Calculated properties

compound	space group	theory	remark	ratio of bulk to shear moduli (K/G)	vl [km s⁻¹]	shear-wave speed cs [km s⁻¹]	Debye velocity [km s⁻¹]	Debye temperature θD [K]	minimum lattice contribution to the thermal conductivity [W m-1 K-1]
Zr2TiIr3	Immm	r²SCAN	metallic, and in good metals electrons carry most of the heat	2.50	4.98	2.55	2.85	329	0.84
AgPd9Fe2	P4/mmm	r²SCAN	metallic, and in good metals electrons carry most of the heat	2.99	4.78	2.30	2.59	314	0.87
Rh5Ge3	Pbam	r²SCAN	metallic, and in good metals electrons carry most of the heat	3.00	4.96	2.39	2.68	330	0.92
RuO5S	C2/c	r²SCAN	-	1.38	6.30	3.83	4.23	557	1.5
Y2ZrPd3Al3	Amm2	r²SCAN	metallic, and in good metals electrons carry most of the heat	2.93	5.04	2.44	2.74	305	0.77
Ga4ZnCu3La2	P-4m2	r²SCAN	metallic, and in good metals electrons carry most of the heat	1.98	4.57	2.51	2.80	314	0.76
VCu3TeS3	R3m	r²SCAN	-	1.64	4.19	2.43	2.69	291	0.66
La3CuZn2	P4/mmm	r²SCAN	metallic, and in good metals electrons carry most of the heat	2.10	3.58	1.93	2.16	218	0.48
GaZn2Sr2	C2/m	r²SCAN	metallic, and in good metals electrons carry most of the heat	1.64	3.57	2.07	2.30	230	0.48
MnZnO2	I-42d	r²SCAN+U	-	4.18	5.90	2.51	2.84	364	1.1
Ca3AgC	P-1	r²SCAN	metallic, and in good metals electrons carry most of the heat	2.23	3.67	1.95	2.18	214	0.46
RuCaSi3	I4mm	r²SCAN	metallic, and in good metals electrons carry most of the heat	3.82	5.85	2.58	2.91	336	0.92